Sc4Sb2AsP (P-3m1)
functional: MACE-MPA-0 (machine-learned potential)
atomic volume: 22 Å³/atom

In2B4P3Sb3 (P3m1)
functional: r2SCAN
ρ: 5.265 g/cm³
mean distance to the closest neighbouring atom: 2.199 angstrom
a: 3.491 angstrom
cell length c: 21.85 angstrom
mean B-site bond distance (CN = 4): 2.127 angstrom

Cu4AlInS6 (Cm), uniaxially strained by +1% along [001]
functional: r2SCAN
atomic volume: 19 Å³/atom

InSbSe2Te (P3m1)
functional: LDA
heat of formation: -0.3 eV atom⁻¹

BaGeAs2O8 (C2/m), biaxial ε∥ = +1.6%, (001) plane
functional: PET-OMAD-S+D3(BJ) (machine-learned potential)
strain energy: 3.821 meV per atom
direction-averaged in-plane stress σip (positive for tension): 2.725 GPa

Sn3Se2Te (Cmc21)
functional: SCAN
remark: doubtful: it includes the strain energy of another functional's geometry
heat of formation: -0.2 eV atom⁻¹

α-quartz SiO2 (P3_221)
functional: BKS (force field)
E − E(I41/amd): -230.7 meV per atom

BaBiPO6 (P312)
functional: CAM-B3LYP
calculated bandgap: 5.9 eV

FeAgO4 (I-4), biaxial ε∥ = +1.6%, (100) plane
functional: r²SCAN+rVV10
N(E) within ~0.2 eV of EF: 0.369 states/eV per atom
spin polarisation in the vicinity of the Fermi level: 64.56 %
maximum spin magnetic moment on a single atom: 1.100 μB

C2ClNO (P-1), P = 0.5 GPa
functional: MGGAC
remark: doubtful
directional harmonic mean hole mass ⟨1/mh*⟩⁻¹: 5.060 m_0

Sn3SeTe2 (I4/mmm)
functional: PBEsol
atomic volume: 30 Å³/atom

Mg2Hg2STe3 (P3m1)
functional: r2SCAN
ρ: 5.598 g/cm³
mean distance to the closest neighbouring atom: 2.690 angstrom
a: 4.502 angstrom
cell length c: 14.62 angstrom
mean Mg-site bond distance (CN = 4): 2.739 angstrom

Pt2CoNiAl4 (P4mm)
functional: PET-OMat-S (machine-learned potential)
remark: without LO-TO splitting
highest phonon wavenumber at q = 0 (without LO–TO splitting): 356 cm^-1

TaNb2MoS8 (Pmm2), uniaxially strained by -0.5% along [100]
functional: rev-vdW-DF2
atomic volume: 19 Å³/atom

RbInBiH (P3m1)
functional: optB88-vdW
atomic volume: 31 Å³/atom

CH3Cl (Cmc2_1), P = 6 GPa
functional: PET-OMAD-S+D3(BJ) (machine-learned potential)
atomic volume: 8 Å³/atom